Compound  Symmetry  Theory  Remark  ΔE$_{mix}$ vs. Immm Mg$_3$Zn$_2$ and Immm Mg$_3$Cd$_2$ [meV per atom]
intermetallic Mg$_6$ZnCd$_3$  Cm, #8  HSEsol  doubtful: the cell and its end members may not have kept one structure  5.564
Mg6Zn3Cd  Cm  rev-vdW-DF2  doubtful: it includes the strain energy of another functional's geometry  5.970